DFT results

1. D03 WTa<sub>3</sub>: r2SCAN, from the optical spectrum plasma energy of the free electrons 8.36 eV
2. ZnSb2F8 (C2/m): optB86b-vdW volume 14.6 Å³ per atom
3. tetragonal Th<sub>2</sub>Pd<sub>2</sub>In intermetallic (#127): r2SCAN bulk modulus 107 GPa
4. orthorhombic indium bismuth telluride In<sub>5</sub>Bi<sub>2</sub>Te (#42): r2SCAN calculated band gap 0.00 eV
5. AgZn2GaS4 (I-42m), bands: hse06, direction: fastest, kelvin: 300, field: 100, length: 50, mass: 0.21, screening: 0.065: ensemble Monte Carlo (on r2SCAN's valleys corrected by HSE06, with an input set by hand) (remark: with an input chosen by hand) mean velocity of electrons over their first 50 nm at 100 kV/cm 1.79 10⁷ cm/s, electron mobility along the field by Monte Carlo 380 cm²/(V s)
6. orthorhombic Li<sub>3</sub>Cd<sub>2</sub>In<sub>3</sub> intermetallic (#71): r2SCAN resistivity at 300 K of a square wire 8 nm wide in r2SCAN, with any correction for spin-orbit coupling 21.4 μΩ cm, Drude lifetime of the electrons at 300 K 8.9 fs, phonon-limited resistivity at 77 K by Ziman's formula in r2SCAN, with any correction for spin-orbit coupling 1.99 μΩ cm, plasma energy in r2SCAN 7.32 eV, rise of the phonon-limited resistivity with temperature at 300 K in r2SCAN, with any correction for spin-orbit coupling 0.353 % per K, ratio of the highest to the lowest resistivity by direction in r2SCAN, with any correction for spin-orbit coupling 1.27
7. monoclinic copper magnesium oxide Cu<sub>2</sub>Mg<sub>3</sub>O<sub>5</sub> (#12): r2SCAN+U density 4.58 g/cm³, energy above competing phases 304 meV/atom
8. rhombohedral lithium zinc fluoride LiZnF<sub>3</sub> (#161): r2SCAN energy of formation -2.82 eV per atom
9. zircon-type LuPO4 (I41/amd): HSEsol electronic permittivity 3.09, lowest optical vibration at Γ 122 cm⁻¹, highest vibration at Γ, with the longitudinal shift 1226 cm⁻¹
10. hexagonal SrAg<sub>4</sub>Cd intermetallic (#187): r2SCAN spin polarisation of the current, negative for the minority spin 0.00 %, lowest plasma frequency of any direction 4.88 eV, highest plasma frequency of any direction 8.11 eV, resistivity times mean free path 13.4 10⁻¹⁶ Ω m², resistivity times mean free path, along the best axis 7.9 10⁻¹⁶ Ω m², resistivity times mean free path, along the worst axis 20.8 10⁻¹⁶ Ω m²
11. Tl2SnO3 (Pnma): r2SCAN calculated least direct gap 1.76 eV
12. tetragonal yttrium copper phosphide YCu<sub>4</sub>P<sub>3</sub> (#129): r2SCAN root-mean-square Fermi velocity 5.88 10⁵ m/s, plasma frequency along a 3.08 eV, plasma frequency along b 3.08 eV, plasma frequency along c 2.66 eV